When Ag replacing Sb in famatinite (Cu<sub>3</sub>SbS<sub>4</sub>) (1/4 substitution) is calculated with GGA-PBEsol, the substitution energy is 0.85 eV.
When Lu replacing W in wolframite-type magnesium tungsten oxide [P2/c] (1/8 substitution) is calculated with HSE (remark: doubtful: two programs disagree under PBEsol), the substitution energy is 4.38 eV.
We ran AM05 on Se substituting for W in BaWO4 [C2/c] (1 in 4) (remark: doubtful: it includes the strain energy of another functional's geometry) and found that its substitution energy is 5.51 eV.
When Ca replacing Pt in Pt<sub>2</sub>CuAl [P4/mmm] (1/16 substitution) is calculated with r2SCAN+SOC (remark: doubtful: it includes the strain energy of another functional's geometry), the substitution energy is 1.95 eV.